First-principles data

[r2SCAN meta-GGA] Ta2B (I4/m): density ρ = 15.20 g/cm³, cohesive energy Ec = 7.96 eV per atom, DOS at the Fermi level = 0.449 per eV per atom [measured: Ta2B (I4/mcm): density = 15.16 g/cm³ (X-ray)]
[r2SCAN meta-GGA] LaI3 (#167): density ρ = 4.53 g/cm³, energy above the lowest-energy combination of other phases = 68 meV per atom, cohesive energy Ec = 3.63 eV per atom [measured: LaI3 (Cmcm): density = 5.63 g/cm³, cohesive energy = 3.67 eV per atom (heats of formation)]
[r2SCAN meta-GGA] ordered Mg0.5Zn0.5Sb2 (#22): density ρ = 5.42 g/cm³, energy above the lowest-energy combination of other phases = 59 meV per atom, cohesive energy Ec = 2.36 eV per atom
[r2SCAN meta-GGA] LiAgCdSnSe4 (#82): density ρ = 5.02 g/cm³, energy above the lowest-energy combination of other phases = 1 meV per atom, cohesive energy Ec = 3.03 eV per atom
[r2SCAN meta-GGA] Sc3Ta5B18 (#155): density ρ = 8.28 g/cm³, cohesive energy Ec = 7.08 eV per atom, DOS at the Fermi level = 0.156 per eV per atom
[optB86b-vdW] Ba7O6 (I4/mmm): density ρ = 5.91 g/cm³, energy above the lowest-energy combination of other phases = 34 meV per atom, DOS at the Fermi level = 0.30 per eV per atom
[r²SCAN+U] MgFeGe(PO4)3 (#161): density ρ = 3.48 g/cm³, energy above the lowest-energy combination of other phases = 28 meV per atom
[r²SCAN+rVV10] (OF3)(PF6) (#146): density ρ = 2.62 g/cm³, energy above the lowest-energy combination of other phases = 109 meV per atom, cohesive energy Ec = 2.79 eV per atom
[r²SCAN+D4] ThPo2Te3 (Cmcm): density ρ = 7.00 g/cm³, energy above the lowest-energy combination of other phases = 97 meV per atom, DOS at the Fermi level = 0.01 per eV per atom
[r2SCAN meta-GGA] BPON2 (#9): density ρ = 3.32 g/cm³, energy above the lowest-energy combination of other phases = 129 meV per atom, cohesive energy Ec = 5.60 eV per atom
[r2SCAN meta-GGA] ThPtSb3 (#57): density ρ = 10.24 g/cm³, energy above the lowest-energy combination of other phases = 146 meV per atom, cohesive energy Ec = 4.57 eV per atom, DOS at the Fermi level = 0.42 per eV per atom
[revTPSS] CrVN2 (#164): density ρ = 6.52 g/cm³, DOS at the Fermi level = 0.48 per eV per atom
[r2SCAN meta-GGA] SrCaZn2O2Te2 (P3m1): density ρ = 5.04 g/cm³, energy above the lowest-energy combination of other phases = 69 meV per atom, cohesive energy Ec = 3.92 eV per atom
[r2SCAN meta-GGA] Ta3Be2GaC (Fd-3m): density ρ = 11.64 g/cm³, energy above the lowest-energy combination of other phases = 51 meV per atom, cohesive energy Ec = 6.41 eV per atom, DOS at the Fermi level = 0.31 per eV per atom
[r2SCAN meta-GGA] Au2Al7N7 (#156): density ρ = 6.08 g/cm³, cohesive energy Ec = 5.40 eV per atom, DOS at the Fermi level = 0.055 per eV per atom
[r2SCAN meta-GGA] OsTc7N4 (#160): density ρ = 11.61 g/cm³, energy above the lowest-energy combination of other phases = 58 meV per atom, cohesive energy Ec = 6.05 eV per atom, DOS at the Fermi level = 0.48 per eV per atom
[r2SCAN meta-GGA] Ba2LuAlO5 (P21/m): density ρ = 6.54 g/cm³, energy above the lowest-energy combination of other phases = -14 meV per atom, cohesive energy Ec = 6.27 eV per atom
[r2SCAN meta-GGA] HfZr2O3 (#189): density ρ = 8.86 g/cm³, energy above the lowest-energy combination of other phases = 14 meV per atom, cohesive energy Ec = 7.26 eV per atom, DOS at the Fermi level = 0.03 per eV per atom
[r²SCAN+U] Fe17O25 (#12): density ρ = 4.32 g/cm³, energy above the lowest-energy combination of other phases = 60 meV per atom
[r²SCAN+U+rVV10] Fe6CO2F18 (#164): density ρ = 3.34 g/cm³
[DFT (PBEsol)] TaNb2MoS2 (#99): density ρ = 9.04 g/cm³, energy above the lowest-energy combination of other phases = 100 meV per atom, DOS at the Fermi level = 0.59 per eV per atom
[r²SCAN+rVV10] PtSnS4 (P2/m): density ρ = 5.85 g/cm³, energy above the lowest-energy combination of other phases = 7 meV per atom, cohesive energy Ec = 4.15 eV per atom
[DFT (PBEsol)] Ti6ReN4 (#139): density ρ = 7.25 g/cm³, energy above the lowest-energy combination of other phases = 48 meV per atom, DOS at the Fermi level = 0.43 per eV per atom
[r²SCAN+rVV10] Na2S3 (C2/c): density ρ = 2.15 g/cm³, cohesive energy Ec = 3.11 eV per atom
[r2SCAN meta-GGA] Mn7Ni4Al5 (#99): density ρ = 6.13 g/cm³, cohesive energy Ec = 4.07 eV per atom, DOS at the Fermi level = 0.496 per eV per atom
[r²SCAN+rVV10] Tc (Im-3m), no spin: density ρ = 11.37 g/cm³, cohesive energy Ec = 6.40 eV per atom, DOS at the Fermi level = 1.31 per eV per atom [measured: Tc (P63/mmc): cohesive energy = 677 kJ/mol, or 7.02 eV per atom (atomisation enthalpy at 298 K); Tc (hex, P63/mmc): density = 11.5 g/cm³]
[r2SCAN meta-GGA] half-Heusler ZrRuTe: density ρ = 8.53 g/cm³, energy above the lowest-energy combination of other phases = -53 meV per atom, cohesive energy Ec = 5.58 eV per atom
[r2SCAN meta-GGA] Cu3GaS4 (P3m1): density ρ = 4.52 g/cm³, cohesive energy Ec = 3.65 eV per atom, DOS at the Fermi level = 0.226 per eV per atom
[r²SCAN+rVV10] BiZnAlSe4 (#126): density ρ = 5.99 g/cm³, energy above the lowest-energy combination of other phases = 118 meV per atom, cohesive energy Ec = 3.33 eV per atom
[r2SCAN meta-GGA] TlSrAl3O6 (#215): density ρ = 3.69 g/cm³, energy above the lowest-energy combination of other phases = 73 meV per atom, cohesive energy Ec = 5.78 eV per atom
[r2SCAN meta-GGA] delafossite AgAlO2 (#166): density ρ = 6.29 g/cm³, energy above the lowest-energy combination of other phases = -59 meV per atom, cohesive energy Ec = 5.22 eV per atom
[r²SCAN+rVV10] willemite-II Si3N4 (#220): density ρ = 3.50 g/cm³, energy above the lowest-energy combination of other phases = 89 meV per atom, cohesive energy Ec = 6.05 eV per atom [measured: Si3N4 (phase not stated): density = 3.18 g/cm³ (ceramic, >99% pure); Si3N4 (α, P31c): cohesive energy = 3993.2 kJ/mol, or 5.9124 eV per atom]